Computed values

mBEEF predicts that orthorhombic AlGa2N2As (Imm2, #44) has a mean atomic volume of 14 Å³/atom.
r2SCAN-L gives orthorhombic NaYSTe (Cmmm, #65) a mean atomic volume of 26 Å³/atom.
DFT (r2SCAN) gives rhombohedral ScYAs2 (R-3m, #166) a mean atomic volume of 23 Å³/atom.
DFT-PBEsol predicts that HfZr3O2 (C2/m) has a mean atomic volume of 15 Å³/atom.
PET-MAD-S 1.6 (machine-learned potential) gives monoclinic AuSc5 (C2/m, #12) a mean atomic volume of 23 Å³/atom.
DFT (r2SCAN) gives tetragonal BiAuO4 (I-4, #82) a mean atomic volume of 16 Å³/atom.
DFT (LDA) gives monoclinic ordered Cs0.2K0.8H (C2/m, #12) (-1.5% biaxial strain in the (001) plane) a mean atomic volume of 22 Å³/atom.
SCAN+rVV10 gives tetragonal PtLaSi (I41md, #109) (-1% biaxial strain in the (001) plane) a mean atomic volume of 21 Å³/atom.